{"compound": "gaseous PtCl2(PMe3)⁺", "system": "doublet, cation of: dichloro(trimethylphosphine)platinum", "method": "ωB97X-D3(BJ)", "zero point energy (ZPE) [eV]": 3.242}
{"compound": "*CH2CHCCH → *CHCHCCH + *H over Ir(100)", "method": "RPBE//rev-vdW-DF2", "activation energy (E_a) relative to the adsorbed reactant state [eV]": 0.38, "apparent activation energy relative to the gas-phase reactant [eV]": -2.82}
{"compound": "β-Si3N4", "space_group": "P63/m, #176", "system": "defect pair of Si-site Ti and Si-site C, charge +1, spin 1/2, about C1 symmetry, nucleus: N with 3 Si at 1.73 Å, 2.8 Å from the atom with the most spin", "method": "HSE06", "isotropic ¹⁴N hfcc [MHz]": 1.50, "nitrogen-14 anisotropic hyperfine parameter (A∥ − a)/2 [MHz]": 1.18, "¹⁴N nuclear quadrupole coupling constant [MHz]": -2.31, "EFG asymmetry parameter η": 0.08, "local spin population from Voronoi analysis [electrons]": 0.017, "site-projected net spin of s character (PAW sphere) [electrons]": 0.001}
{"compound": "diamond cubic Si", "space_group": "Fd-3m, #227", "system": "defect pair of Cl in an interstitial position and an As substitutional, spin-polarized, total moment 1 μB at charge state +1 and 0 μB at charge state 0, not the lowest-energy structure but a metastable one at charge state +1", "method": "HSE06", "remark": "it has rearranged away from the named sites; one charge is never the lowest (negative U); such values missed their lab check", "full width at half maximum of the emission band at 0 K for electron capture at charge +1 [eV]": 0.16}
{"compound": "(111) face of bare rhodium", "system": "ordered monolayer of C6H6O (R-OH → RO* + ½ H2, R = phenyl)", "method": "rev-vdW-DF2", "remark": "not checked against measurements; a small difference, which magnifies errors; at one density or more, a ring has leant over, and binds through its carbons", "reaction energy ΔE_r per molecule inserted into the monolayer (from 3.22 to 4.02 molecules/nm², negative if downhill) [eV]": -2.9, "reaction energy ΔE_r per molecule inserted into the monolayer (from 4.02 to 4.60 molecules/nm², negative if downhill) [eV]": 4.0}
{"compound": "cubic Y2O3", "system": "defect pair of an Y-site vacancy and an O-site vacancy, charge 0, spin 1/2, on the Y site with 6 O at a mean 2.28 Å, about C1 symmetry, nucleus: O with 4 Y at 2.28 to 2.32 Å, 2.81 Å from the atom with the most spin", "method": "r2SCAN on HSE06 geometries", "remark": "this charge is never the stable one; in a test radical the isotropic part was over 25% off the all-electron value", "¹⁷O isotropic hyperfine coupling constant [MHz]": -17.8, "anisotropic ¹⁷O hyperfine coupling constant b (A∥ = a + 2b) [MHz]": -14.0}
{"compound": "gaseous InH2Ph", "system": "name: dihydrido(phenyl)indium", "method": "binary-encounter-Bethe (BEB) theory on G0W0 levels//ωB97X-D3(BJ)", "remark": "not checked against measurements", "electron energy at the ionization cross section maximum [eV]": 71}
{"compound": "tetragonal SrTiO3", "space_group": "I4/mcm, #140", "system": "Ti-site Ag, charge state +1", "method": "r²SCAN", "remark": "metastable, as the same atoms form a lower defect", "mean Bader charge on 6 O atoms at 2.0 Å from the defect centre [e]": -1.13, "mean Bader charge on 8 Sr atoms at 3.4 Å from the defect centre [e]": 1.63, "net atomic charge from Bader analysis for one Ti atom 4.0 Å from the center of the defect [e]": 2.29, "mean Bader charge on 2 O atoms at 4.5 Å from the defect centre [e]": -1.28}
{"compound": "SiO2(101) (α-cristobalite, 4.9 single silanols/nm²)", "system": "reaction La-O-H* + Sn(NMe2)4 → La-O-Sn(NMe2)3* + HNMe2 (next cycle's ligand exchange; following O-H* + LaCp3 → O-La(C5H5)2* + CpH and then O-La(C5H5)2* + H2O → O-La(C5H5)(OH)* + CpH and then O-La(C5H5)(OH)* + H2O → O-La(OH)2* + CpH; the grafted La is bonded to two O and two OH of the surface), calculated in a cell of 1.63 square nanometers", "method": "r2SCAN+rVV10", "remark": "the reference surface relaxed to a lower form; the starting fragment isn't quite the equation's", "product bond length r(Sn–O) for the newly formed bond [Å]": 2.02}
{"compound": "TiAlN2", "space_group": "I41/amd", "system": "Ar trapped at a vacancy of Al", "method": "r²SCAN", "remark": "not checked against measurements; the small cell strains the interstitial, raising its energy; the lone vacancy reconstructs, with one Ti atom moved from its own site to a site of Al", "log₁₀(N_vac/N_host) for a trapped Ar fraction of 0.5 at T = 100 °C": -72.8, "log₁₀(N_vac/N_host) for a trapped Ar fraction of 0.5 at T = 400 °C": -40.3, "log₁₀(N_vac/N_host) for a trapped Ar fraction of 0.5 at T = 800 °C": -25.3}
{"compound": "4H-SiC", "space_group": "P63mc, #186", "system": "defect pair of H in an interstitial position and a Si-on-C antisite defect, cubic-like C lattice site (k), N↑ − N↓ = 0 at charge +1 and 1 at charge 0 (moments in μB), local-minimum but not lowest-energy structure at charge 0", "method": "DD-r2SCAN", "remark": "one charge is never the lowest (negative U)", "trap level E_t − E_v (+/0) [eV]": 2.35, "trap depth E_c − E_t (+/0) [eV]": 1.16}
{"compound": "theta-Al2O3", "space_group": "C2/m, #12", "system": "Al-site Si, at the Al site with 4 O neighbors (average distance 1.77 Å), spin moment 1 μB in the 0 charge state and 0 μB in the -1 charge state", "method": "HSE06", "remark": "one charge is never the lowest (negative U); such barriers missed their lab check, and real ones can be far lower", "classical electron capture barrier at charge 0 from the configuration coordinate diagram [eV]": 0.25}